With r²SCAN, we obtain for Ga1 In1 Sc1 Y1 (P4mm) an imaginary part of the interband dielectric function at 3 eV of 13 and an imaginary part of the interband dielectric function at 5 eV of 8.1.